{"compound": "ZrTi2SnTe8", "space_group": "C2/m", "system": "-2.25% uniaxial strain along [010], other dimensions held", "method": "PBE+D3(BJ)", "density of states within about 0.4 eV of the Fermi level [states/eV per atom]": 0.517, "energy relative to the unstrained cell [meV/atom]": 3.085, "uniaxial stress, positive in tension [GPa]": -1.531}
{"compound": "HgMgTe₁₀", "space_group": "C2/m", "method": "PBE", "density of states within about 0.4 eV of the Fermi level [states/eV per atom]": 0.325}
{"compound": "Ga₁₆Ni₇Ti₆", "space_group": "Fm3̄m", "system": "at p = 6 GPa", "method": "LDA", "density of states within about 0.4 eV of the Fermi level [states/eV per atom]": 0.438}
{"compound": "NbS₄Ti", "space_group": "I4₁/a", "method": "PBEsol", "remark": "doubtful", "density of states within about 0.4 eV of the Fermi level [states/eV per atom]": 0.532, "spin polarisation near the Fermi level [%]": 38.73, "largest spin moment on one atom [μB]": 0.457}
{"compound": "Cu₂SeTe", "space_group": "P6̄m2", "system": "at p = 6 GPa", "method": "revPBE+D3(BJ)", "density of states within about 0.4 eV of the Fermi level [states/eV per atom]": 0.347}
{"compound": "HfSi₈TiV₂", "space_group": "Cm", "system": "-0.5% biaxial strain parallel to (001)", "method": "PBEsol", "density of states within about 0.4 eV of the Fermi level [states/eV per atom]": 0.456, "energy relative to the unstrained cell [meV/atom]": 0.509, "mean in-plane stress, positive in tension [GPa]": -1.147}
{"compound": "Fe3Co8Pd", "space_group": "P2/m", "method": "PBE", "density of states within about 0.4 eV of the Fermi level [states/eV per atom]": 1.062, "spin polarisation near the Fermi level [%]": -45.91, "largest spin moment on one atom [μB]": 2.660}
{"compound": "Zr3AlC2", "space_group": "P63/mmc", "system": "on the lattice of Ta3AlC2", "method": "PBE", "density of states within about 0.4 eV of the Fermi level [states/eV per atom]": 0.391}